Calculated properties

We ran HSE06 hybrid DFT on LaYSc2Ge2O10 [C2] (remark: doubtful: it includes the strain energy of another functional's geometry) and found that its mixing energy relative to LaScGeO5 and YScGeO5 in the C2/c structure is 0.568 meV atom⁻¹.